crystal; symmetry; system; measured; method; formation energy [eV/atom]
MnTi6Ge; Cmc2_1; -; -; DFT-r2SCAN; -0.20
TaCN3; C2/m; -; -; r2SCAN+rVV10; -0.41
Ca4SrSi2; I4/mmm; -; -; DFT-r2SCAN; -0.45
B; C2; no spin; B (amorphous): formation enthalpy = 4 kJ/mol (298.15 K); DFT-r2SCAN; 0.39
Mn8Si; R-3; -; -; DFT-r2SCAN; -0.05
LaAsS; Pnma; -; -; r2SCAN+rVV10; -1.93
Ga2Os2Th3; Immm; -; -; DFT-r2SCAN; -0.47
CaF2; P-62m; -; CaF2 (Fm-3m): formation enthalpy = -291.5 kcal/mol (298 K); DFT-r2SCAN; -4.20